Computed values

ordered Ga<sub>0.25</sub>Al<sub>0.75</sub>P (P-43m, no. 215), manganese atom occupying an aluminum lattice site, an ordered alloy by HSE06 hybrid DFT (remark: this method missed its lab check on levels) → zero-phonon energy for electron capture at a centre of charge 0 1.79 eV, Franck-Condon shift d<sub>FC</sub> for capture of an electron by a center of charge 0 0.23 eV, ⟨ħω⟩ (e⁻ capture, initial q = 0) 36 meV, S (Huang–Rhys, lower bound) for e⁻ capture at q = 0 6.4, classical energy barrier to non-radiative electron capture by the defect in charge state 0 2.63 eV, luminescence peak if a centre of charge 0 captures an electron radiatively 1.56 eV